First-principles data

anatase TiO₂(001) hydroxylated to 4.7 terminal OH groups/nm², Ti atom (in C6H18N3Ti; bonded to 3 N, and to O of the surface) of the adsorbed product of the step O-H* + Ti(NMe2)4 → O-Ti(NMe2)3* + HNMe2, adsorbate coverage of 0.78 per nm²
functional: r2SCAN+rVV10
remark: the real surface's full reconstruction is left out; the product may have lower forms
bonded Ti–N distance: 1.88 Å
Ti(adsorbate)-O(surface) bond distance: 1.96 Å
height h above the top non-H atom of the adsorbate-free slab: 2.0 Å